DFT results

We ran rev-vdW-DF2//r²SCAN+rVV10 on the reaction Zr(PEt3)* + 4 F* → Zr vacancy + ZrF4(PEt3)(g) at a top Zr atom (originally bonded to 6 F) on (100) surface of β-ZrF4 (1.54 nm² cell) (remark: not checked against measurements) and found that its E_des of the etch product is 3.30 eV.

We ran ωB97M-V//r²SCAN+rVV10 on the reaction Mg(NMe3)* + 2 F* → Mg vacancy + MgF2(NMe3)(g) at a top Mg atom (originally bonded to 5 F) on (110) surface of MgF2 (1.58 nm² cell) (remark: not checked against measurements) and found that its E_des of the etch product is 6.05 eV.